Simulation summary

tricarbonyl(1,3-cyclohexadiene)ruthenium adsorbed on W(110), with half a layer of O in threefold hollows (2×1), molecular adsorption, coverage 0.88 nm⁻²
functional: r2SCAN+rVV10
remark: not checked against measurements; a bond of the surface opens
E_ads (negative for stable adsorption): -2.66 eV

baddeleyite-type HfO₂, N(O)–Al(Hf) center, charge -1, spin 1/2, on the O site with 3 Hf at a mean 2.08 Å, about C1 symmetry, nucleus: Hf with 6 O at 2.03 to 2.28 Å and 1 N at 2.17 Å, 2.17 Å from the atom with the most spin
functional: DD-PBE0 on HSE06 geometries
remark: this charge is never the stable one; the isotropic part lacks core polarization
A_iso(¹⁷⁷Hf): -26.9 MHz
dipolar ¹⁷⁷Hf hyperfine coupling constant T (A∥ = a_iso + 2T): 1.14 MHz

unimolecular gas-phase decomposition of InCl(NH₃) to InCl + NH₃
functional: r2SCAN-D4//ωB97X-D3(BJ)
remark: not checked against measurements
BDE at 0 K: 0.47 eV

C (space group Fd-3m), C-site B impurity at the Frank partial bounding an extrinsic stacking fault, Burgers vector 1/3⟨111⟩, line along ⟨110⟩, fault plane (111), core structure: 5/7 ring, with every atom fourfold, one defect per 10.1 Å of line
functional: dielectric-dependent r2SCAN hybrid on r2SCAN geometries
remark: the same calculation in r2SCAN missed its lab check in Si
segregation energy to the dislocation for charge state -1, sign chosen so that positive means attraction: 1.13 eV

third intermediate in the aqueous cleavage of the Si-N bond of Si(NH2)3-NH2 (a cluster model of silicon nitride) by water (helped by acetic acid), 3 further explicit waters, etchant at 1 mol/L, associative path; at this point: adduct
functional: ωB97M-V/SMD//B3LYP-D4
Wiberg bond index (WBI) for the Si-N bond to the departing group: 0.73
IAO partial charge of the central Si: 1.72 e
leaving N atom charge (IAO): -1.00 e
Si-O WBO (newly formed bond): 0.55

(0001) surface of β-Si₃N₄ bearing 6.0 NH₂ and 6.0 NH per square nanometer, band of the N-H stretch of weakly hydrogen-bonded NH bonded to two Si (one mode per cell) at the reacting site before the step N-MoF5* + N2H4 → N-MoF4(NHNH2)* + HF (earlier: MoF6 binds at N-H and loses F as HF; one surface proton had also moved), 1.5 nm² per periodic cell
functional: DFT-PBEsol
average length of the stretching bonds: 1.043 angstrom

gas-phase dissociative ionization e⁻ + ZrCl3(SMe) → ZrCl2(SMe) + Cl⁺ + 2 e⁻
functional: B2GP-PLYP-D3(BJ)//ωB97X-D3(BJ)
remark: not checked against measurements
thermochemical onset at 0 K: 17.95 eV

zinc-blende InP, O(P)–N(P) center, charge 0, Cs symmetry, atom: the defect's N, with 4 In as neighbours
functional: DFT-r2SCAN
highest local vibrational mode (LVM) frequency with only this atom allowed to move: 438 cm-1
Einstein-oscillator wavenumber ν̃_E for one atom vibrating along its second-stiffest axis in an otherwise rigid lattice: 434 cm-1
Einstein wavenumber along the softest principal axis (all other atoms fixed): 388 cm-1

excess Cu atom in non-crystalline Ta₅₀N₃₂O₁₈, atom relaxed after insertion at the largest voids, unweighted mean over sites
functional: RPBE on r2SCAN geometries
remark: not checked against measurements; a learned potential made the glass; the glass settled further at some sites
solution energy referenced to bulk Cu: 1.29 eV

gaseous TiCl(OMe)3⁻, doublet, anion of: chlorotrimethoxotitanium
functional: ωB97X-D3(BJ)
interatomic distance d(Ti-Cl): 2.380 angstrom
length of the shortest bond between central Ti and ligand O: 1.881 angstrom
longest Ti(center)–O(ligand) distance: 1.907 angstrom
smallest ∠(Cl–Ti–O): 105 deg
maximum bond angle θ(Cl-Ti-O): 109 deg
O-Ti-O bond angle (min.): 107 deg

bare Cu2O(111), ordered monolayer of the thiol C6H5F9S (R-SH → RS* + H*, R = 1H,1H,2H,2H-perfluorohexyl, H* on a surface anion), 2.15 molecules per nm², 2 per cell
functional: optB88-vdW on rev-vdW-DF2 geometries
remark: not checked against measurements; a non-stoichiometric surface may be more stable; includes a rearrangement of the surface
per-molecule reaction energy ΔEr (from the uncoated surface and gaseous reactant, ΔEr < 0 favorable): -2.70 eV

polar orthorhombic (Pca21) ZrO2 with Al on 6.25% of the cation sites, Sc on 6.25% of the cation sites and compensating vacancies on 3.12% of the O sites, stress-free, one quasi-random Zr28Al2Sc2O62 cell
functional: r2SCAN+rVV10
remark: a more distorted form of the stress-free polar phase is lower
cell volume normalised by the number of cation sites: 33.64 Å3
d_polar, anion average, referenced to fluorite sites: 0.206 angstrom